PtNiAl3 (P3m1, No. 156)
functional: r2SCAN+rVV10
remark: without LO-TO splitting
highest optical phonon frequency at Γ: 391 1/cm